Calculated properties

According to DFT (PBEsol), RuCo2IrSi8 [Pmmm] (at 12 GPa) has a mean atomic volume of 12.9 Å³ per atom.

According to DFT (PBEsol), PbSn [F222] ((100) in-plane biaxial strain of +1%) has a mean atomic volume of 29.5 Å³ per atom.